1. (010) fluoro-tremolite Ca2Mg5Si8O22F2 surface, a half-occupied layer of O termination above Ca: DFT (r2SCAN) theoretical gap at face 4.65 eV